Calculated properties

r2SCAN with a full core hole gives the O atom (of those within 4 Å) whose 1s level changes most at an O vacancy (charge +2) in amorphous In-Ga-Zn oxide (In:Ga:Zn = 1:3:2) (remark: such values missed their lab check; a learned potential made the glass; some sites include a lasting rearrangement of the glass) a centroid of the O K-edge absorption (over 528 to 548 eV, with 1 eV broadening, calibrated to ZnO's measured peak, mean over the 3 sites where it's bonded to 1 In, 1 Ga and 1 Zn) of 538.39 eV, a centroid of the O K-edge absorption (over 528 to 548 eV, with 1 eV broadening, calibrated to ZnO's measured peak, mean over the 3 sites where it's bonded to 1 In, 1 Ga and 2 Zn) of 538.47 eV, a shift of the onset of the O K-edge absorption (relative to the same atom without the defect, mean over 33 sites) of -0.13 eV, a shift of the onset of the O K-edge absorption (relative to the same atom without the defect, lowest of 33 sites) of -1.27 eV, a shift of the onset of the O K-edge absorption (relative to the same atom without the defect, highest of 33 sites) of 0.81 eV and a scatter (1σ) of the shift of the onset of the O K-edge absorption (over 33 sites) of 0.55 eV.
LAK with a full core hole on r2SCAN geometries gives the O atom (of those within 4 Å) whose 1s level changes most at an O vacancy (charge 0) in amorphous multicomponent oxide with In, Ga and Zn cations in a mole ratio of 5:1:6 (remark: such values missed their lab check; a learned potential made the glass; some sites may ionize in a larger cell; some sites include a lasting rearrangement of the glass) a centroid of the O K-edge absorption (over 528 to 548 eV, with 1 eV broadening, calibrated to ZnO's measured peak, mean over the 3 sites where it's bonded to 2 In, 1 Ga and 1 Zn) of 538.35 eV, a centroid of the O K-edge absorption (over 528 to 548 eV, with 1 eV broadening, calibrated to ZnO's measured peak, mean over the 5 sites where it's bonded to 1 In and 3 Zn) of 538.37 eV, a shift of the onset of the O K-edge absorption (relative to the same atom without the defect, mean over 26 sites) of -0.17 eV, a shift of the onset of the O K-edge absorption (relative to the same atom without the defect, lowest of 26 sites) of -0.50 eV, a shift of the onset of the O K-edge absorption (relative to the same atom without the defect, highest of 26 sites) of 0.59 eV and a scatter (1σ) of the shift of the onset of the O K-edge absorption (over 26 sites) of 0.30 eV.